PBE0-D3(BJ)//ωB97X-D3(BJ) gives the gas-phase dissociative ionization e⁻ + BCl3 → BCl2 + Cl⁺ + 2 e⁻ (remark: not checked against measurements) a thermochemical threshold energy at 0 K of 17.99 eV.

r2SCAN-D4//ωB97X-D3(BJ) gives the gas-phase dissociative ionization e⁻ + SeCl(OEt) → SeCl + OEt⁺ (rearranged) + 2 e⁻ (remark: not checked against measurements) a thermochemical threshold energy at 0 K of 8.62 eV.

ωB97M-V//ωB97X-D3(BJ) gives the gas-phase dissociative ionization e⁻ + Rh(acac)(C2H4) → Rh(C2H4)⁺ + acac + 2 e⁻ (acac: acetylacetonato) (remark: not checked against measurements) a thermochemical threshold energy at 0 K of 10.39 eV.

ωB97M-V//ωB97X-D3(BJ) gives the gas-phase dissociative ionization e⁻ + ZnCl2(thf) → ZnCl2 + THF⁺ + 2 e⁻ (thf: tetrahydrofuran) (remark: not checked against measurements) a thermochemical threshold energy at 0 K of 10.01 eV.

ωB97M-V//ωB97X-D3(BJ) predicts that the gas-phase dissociative ionization e⁻ + IrCl3Br → IrCl3 + Br⁺ + 2 e⁻ (remark: not checked against measurements; includes a large, rough spin-orbit shift; a ground state's spin is unsure) has a thermochemical threshold energy at 0 K of 13.23 eV.

ωB97M-V//ωB97X-D3(BJ) predicts that the gas-phase electron-impact dissociative ionization e + Mo(NH2)4 → Mo(NH2)3⁺ + NH2 + 2e (remark: not checked against measurements) has a thermochemical threshold energy at 0 K of 9.75 eV.

B2GP-PLYP-D3(BJ)//ωB97X-D3(BJ) gives the electron-induced loss of a singly charged oxygen cation from gas-phase TeOF4 leaving neutral TeF4 and 2 free electrons (remark: not checked against measurements) a thermochemical threshold energy at 0 K of 15.33 eV.

B2GP-PLYP-D3(BJ)//ωB97X-D3(BJ) predicts that the gas-phase dissociative electron attachment e⁻ + Nb(NtBu)(OH)2 → Nb(NtBu)(OH)⁻ + OH (remark: not checked against measurements; a ground state's spin is unsure) has a thermochemical threshold energy at 0 K of 4.66 eV.

r2SCAN-D4//ωB97X-D3(BJ) gives the B(OH)2⁺ + Cl + 2e⁻ channel in electron ionization of gaseous BCl(OH)2 (remark: not checked against measurements) a thermochemical threshold energy at 0 K of 12.02 eV.

r2SCAN-D4//ωB97X-D3(BJ) gives the gas-phase ion-pair formation e⁻ + GaMeCl → GaCl⁻ + CH3⁺ + e⁻ (remark: not checked against measurements) a thermochemical threshold energy at 0 K of 10.69 eV.

ωB97M-V//ωB97X-D3(BJ) gives the gas-phase dissociative ionization e⁻ + SnH3(OSiMe3) → SnH2(OSiMe3)⁺ (rearranged) + H + 2 e⁻ (remark: not checked against measurements) a thermochemical threshold energy at 0 K of 9.51 eV.

ωB97M-V//ωB97X-D3(BJ) gives the F-loss channel giving CF3OCFCF⁻ in DEA to gaseous CF3OCF=CF2 (parent molecule: perfluoro(methyl vinyl ether)) (remark: not checked against measurements) a thermochemical threshold energy at 0 K of 2.79 eV.

CCSD(T)//ωB97X-D3(BJ) gives the gas-phase dissociative electron attachment e⁻ + ScH2(OH) → ScH2⁻ + OH (remark: not checked against measurements) a thermochemical threshold energy at 0 K of 5.01 eV.

ωB97M-V//ωB97X-D3(BJ) gives the AlCl2⁺ + F + 2e⁻ channel in electron ionization of gaseous AlFCl2 (remark: not checked against measurements) a thermochemical threshold energy at 0 K of 14.35 eV.

r2SCAN-D4//ωB97X-D3(BJ) predicts that the gas-phase DEA reaction e⁻ + SH → S + H⁻ (remark: not checked against measurements) has a thermochemical threshold energy at 0 K of 3.00 eV.

r2SCAN-D4//ωB97X-D3(BJ) gives the gas-phase dissociative ionization e⁻ + InCl2(NEt2) → InCl(NEt2) + Cl⁺ + 2 e⁻ (remark: not checked against measurements) a thermochemical threshold energy at 0 K of 16.59 eV.

PBE0-D3(BJ)//ωB97X-D3(BJ) predicts that the reaction SiFBrI2(g) + e⁻ → SiFBrI⁺(g) + I⁻(g) + e⁻ (remark: not checked against measurements) has a thermochemical threshold energy at 0 K of 7.86 eV.

ωB97M-V//ωB97X-D3(BJ) predicts that the gas-phase ion-pair formation e⁻ + CFBr2 → CBr2⁺ + F⁻ + e⁻ (remark: not checked against measurements) has a thermochemical threshold energy at 0 K of 9.71 eV.

r2SCAN-D4//ωB97X-D3(BJ) gives the gas-phase electron-impact dissociative ionization e + Ni(CO)3(PH3) → Ni(CO)2(PH3)⁺ + CO + 2e (remark: not checked against measurements; the double hybrid and the other functionals disagree) a thermochemical threshold energy at 0 K of 9.29 eV.

PBE0-D3(BJ)//ωB97X-D3(BJ) predicts that the gas-phase ion-pair formation e⁻ + MoCp2H2 → MoCp2H⁺ + H⁻ + e⁻ (remark: not checked against measurements) has a thermochemical threshold energy at 0 K of 8.11 eV.

ωB97M-V//ωB97X-D3(BJ) predicts that the gas-phase dissociative ionization e⁻ + Bi(OMe)3 → Bi(OMe)2 + OCH3⁺ (rearranged) + 2 e⁻ (remark: not checked against measurements) has a thermochemical threshold energy at 0 K of 9.89 eV.

ωB97M-V//ωB97X-D3(BJ) predicts that the gas-phase dissociative ionization e⁻ + PH(tBu) → PH⁺ + tBu + 2 e⁻ (remark: not checked against measurements) has a thermochemical threshold energy at 0 K of 12.57 eV.

r2SCAN-D4//ωB97X-D3(BJ) gives the gas-phase dissociative ionization e⁻ + Ta(NEt)Cl3 → TaCl3⁺ + NEt + 2 e⁻ (remark: not checked against measurements) a thermochemical threshold energy at 0 K of 13.52 eV.

CCSD(T)//ωB97X-D3(BJ) gives the gas-phase dissociative ionization e⁻ + SnOF2 → SnF2 + O⁺ + 2 e⁻ (remark: not checked against measurements) a thermochemical threshold energy at 0 K of 15.52 eV.

CCSD(T)//ωB97X-D3(BJ) predicts that the electron-induced loss of a singly charged chlorine cation from gas-phase GeCl2Br2 leaving neutral GeClBr2 and 2 free electrons (remark: not checked against measurements) has a thermochemical threshold energy at 0 K of 16.63 eV.

CCSD(T)//ωB97X-D3(BJ) gives the gas-phase dissociative ionization e⁻ + AlH2(NHtBu) → AlH2 + NHtBu⁺ (rearranged) + 2 e⁻ (remark: not checked against measurements) a thermochemical threshold energy at 0 K of 9.45 eV.

ωB97M-V//ωB97X-D3(BJ) predicts that the gas-phase ion-pair formation e⁻ + GeH2Me2 → GeHMe2⁺ + H⁻ + e⁻ (remark: not checked against measurements) has a thermochemical threshold energy at 0 K of 9.51 eV.

PBE0-D3(BJ)//ωB97X-D3(BJ) predicts that the reaction SiHF2Br(g) + e⁻ → SiF2Br⁺(g) + H⁻(g) + e⁻ (remark: not checked against measurements) has a thermochemical threshold energy at 0 K of 11.76 eV.

CCSD(T)//ωB97X-D3(BJ) gives the gas-phase electron-impact dissociative ionization IrBr + e⁻ → Br⁺ + Ir + 2e⁻ (remark: not checked against measurements; includes a large, rough spin-orbit shift) a thermochemical threshold energy at 0 K of 14.66 eV.

B2GP-PLYP-D3(BJ)//ωB97X-D3(BJ) gives the gas-phase dissociative ionization e⁻ + HfCl2(NMe2)2 → HfCl2(NMe2) + NMe2⁺ + 2 e⁻ (remark: not checked against measurements; a ground state's spin is unsure; the ion is taken intact, though it has a lower isomer) a thermochemical threshold energy at 0 K of 13.06 eV.

CCSD(T)//ωB97X-D3(BJ) predicts that the EI fragmentation Ni(C2H4)(CO) + e⁻ → [C2H4]⁺ + Ni(CO) + 2e⁻ (gas phase) (remark: not checked against measurements; some of this molecule's thresholds have a large triples correction) has a thermochemical threshold energy at 0 K of 12.16 eV.

B2GP-PLYP-D3(BJ)//ωB97X-D3(BJ) gives the gas-phase dissociative ionization e⁻ + Mo(EtCp)2H → Mo(EtCp)2⁺ + H + 2 e⁻ (remark: not checked against measurements) a thermochemical threshold energy at 0 K of 8.42 eV.